DFT results

Fe3CoB2 (Fmm2, No. 42) was studied in DFT-r2SCAN, where its average bond length from Co to its 15 closest atoms equals 2.488 Å.

Within DFT-r2SCAN, FeCo3B2 (Fmm2) is found to have an average bond length from Co to its 15 closest atoms of 2.464 Å.

MnCoB (Ima2, No. 46) was studied in DFT-r2SCAN, where its average bond length from Co to its 15 closest atoms equals 2.513 Å.